Simulation summary

| Compound | Symmetry | System | experimental value | Theory | Remark | Result |
|---|---|---|---|---|---|---|
| Cu3O4Ti(010) surface | Cm, monoclinic | 4.4 Å film | bulk Cu3O4Ti (phase not stated): optical gap 2.15 eV (powder, Tauc plot with exponent 1/2, UV-Vis DRS Tauc plot) | HSE06 | - | calculated Eg 0.00 eV |
| Bi2Ca2Cd(100) surface | Cmc2_1, orthorhombic | 7.1 Å film | - | PBEsol | - | ⟨dNN⟩ 3.009 Å; extent of the slab's atomic coordinates along the surface normal 5.515 Å; minimum distance between any two atoms 2.860 Å |
| MnSnSe4 | C2/m | neutral Sn vacancy, 36-atom cell | - | LDA | - | DOS within ~0.4 eV of EF 0.533 states/eV per atom; spin polarisation in the vicinity of the Fermi level 1.49 %; net spin magnetisation per cell 15.35 μ_B; maximum atom-resolved spin moment 2.911 μ_B |
| Pt2Ni5 | I4/mmm | - | - | SevenNet-l3i5 (machine-learned potential) | without LO-TO splitting | ω_max(Γ) 281 cm^-1 |
| MoRh3Zn2 | P4/mmm | (110) surface, 6.0 Å film | - | PBEsol | - | surface energy γ 2.41 J/m² |
| BiCa2Pd2(100) surface | P4/mbm, tetragonal | 11.6 Å film | - | rev-vdW-DF2 | doubtful | DOS within ~0.2 eV of EF 0.436 states/eV per atom |
| Ni7Ru | P-6m2 | - | - | MACE-MPA-0 (machine-learned potential) | - | Voigt–Reuss–Hill shear modulus 90.06 GPa; Hill-averaged Young's modulus 236.6 GPa; highest phonon frequency at q = 0 for the cell used in the calculation 261.9 cm^-1; mixing energy relative to Ru and Ni in the P63/mmc structure 53.46 meV atom⁻¹; Poisson's ratio (Hill) 0.313; polycrystalline longitudinal sound velocity 5.950 km s⁻¹ |
| MgCd3Se4 | P-43m | - | - | r²SCAN | - | hole eff. mass (directional harmonic avg.) 0.331 m_0; Voigt–Reuss–Hill shear modulus 15.81 GPa; Hill-averaged Young's modulus 43.03 GPa; stiffness matrix element C11 63.29 GPa; stiffness matrix element C12 45.62 GPa; stiffness matrix element C44 23.33 GPa |
| As3SnZn2 | Cc, monoclinic | neutral Sn vacancy (V_Sn), 36-atom cell | - | HSE06 | - | DOS within ~0.4 eV of EF 0.292 states/eV per atom |
| ordered ZnS0.25Te0.75 | P-43m, cubic | - | - | PBEsol | - | formation energy -0.46 eV atom⁻¹ |
| Bi2GaHf6 | P-62m, hexagonal | neutral Hf-on-Bi antisite defect (Hf_Bi), 27-atom cell, from the pure elements | - | PBEsol | - | defect formation enthalpy ΔHf 2.25 eV |
| Ni3Sn(10-10) surface | P6_3/mmc, hexagonal | 9.1 Å film | - | HSE03 | doubtful: it includes the strain energy of another functional's geometry | surface energy γ 1.50 J/m² |